| Compound | Space group | Case | Method | Remark | Theoretical band gap [eV] |
|---|---|---|---|---|---|
| Fe5Mn3 | I4/mmm | - | HSE12 | doubtful: it relaxed to a cell whose proportions differ from the given one's by over 8% | 0.00 |
| AuCs2K3O2Te | #115 | lattice fixed to that of K3Rb2AuO2Te | HSE06 hybrid DFT | - | 2.42 |
| intermetallic TiWMoCo | #44 | - | r2SCAN+rVV10 | - | 0.00 |
| nickel antimonide (Ni3Sb2) | #72 | +2% equibiaxial strain in (001), other strain components zero | HISS | - | 0.00 |
| La2CrRu3P4 | P-4m2 | - | PBEsol+DMFT | - | 0.00 |
| cesium neptunium copper sulfide (CsNpCuS3) | #63 | uniaxial strain ∥ [010]: +3% | r2SCAN meta-GGA | - | 0.80 |
| calcium lanthanum niobium oxide (CaLa2Nb2O9) | #139 | - | PBE0 | - | 3.79 |
| Al2As5In4N | #156 | at p = 4.5 GPa | HSE06 hybrid DFT | - | 0.00 |
| indium copper oxide (In4CuO7) | #12 | at p = 8 GPa | HSE06 hybrid DFT | - | 0.00 |
| Ba2UMnS6 | Fm-3m | - | LDA+U | - | 0.36 |
| N2OScTa | #69 | - | SCAN | - | 1.21 |
| intermetallic Pd3Ni13 | #187 | at p = 2.5 GPa | r2SCAN meta-GGA | - | 0.00 |